First-principles data

Q: What does ωB97M-V//ωB97X-D3(BJ) give for the gas-phase dissociative electron attachment e⁻ + SbF2Cl → SbF2 + Cl⁻ (remark: not checked against measurements)?
A: The thermochemical threshold energy at 0 K is 0.01 eV.

Task: estimate the PBE0-D3(BJ)//ωB97X-D3(BJ) result for F⁻ formation from gaseous NbF2Cl by electron-induced ion-pair dissociation, leaving NbFCl⁺ (remark: not checked against measurements).
Answer: thermochemical threshold energy at 0 K 10.64 eV

Task: estimate the PBE0-D3(BJ)//ωB97X-D3(BJ) result for dissociative electron capture by gaseous H3PO4 to give HOPO2OH + H⁻ (parent molecule: phosphoric acid) (remark: not checked against measurements).
Answer: thermochemical threshold energy at 0 K 3.99 eV

Q: What does B2GP-PLYP-D3(BJ)//ωB97X-D3(BJ) give for the gas-phase dissociative electron attachment e⁻ + CF3OCF=CF2 → CF2OCFCF2⁻ + F (parent molecule: perfluoro(methyl vinyl ether)) (remark: not checked against measurements)?
A: The thermochemical threshold energy at 0 K is 3.22 eV.

Task: estimate the PBE0-D3(BJ)//ωB97X-D3(BJ) result for SbH⁺ formation from gas-phase SbH2 (e⁻ + SbH2 → SbH⁺ + H + 2e⁻) (remark: not checked against measurements).
Answer: thermochemical threshold energy at 0 K 11.27 eV

Task: estimate the B2GP-PLYP-D3(BJ)//ωB97X-D3(BJ) result for the gas-phase dissociative ionization e⁻ + SiPh(OMe)3 → SiPh(OMe)2⁺ + OCH3 + 2 e⁻ (remark: not checked against measurements).
Answer: thermochemical threshold energy at 0 K 10.84 eV

Task: estimate the r2SCAN-D4//ωB97X-D3(BJ) result for the gas-phase dissociative electron attachment e⁻ + Cu(acac)(CO) → Cu(CO) + acac⁻ (acac: acetylacetonato) (remark: not checked against measurements).
Answer: thermochemical threshold energy at 0 K 1.89 eV

Q: What does CCSD(T)//ωB97X-D3(BJ) give for GaHCl⁺ formation from gas-phase GaHFCl (e⁻ + GaHFCl → GaHCl⁺ + F + 2e⁻) (remark: not checked against measurements)?
A: The thermochemical threshold energy at 0 K is 13.05 eV.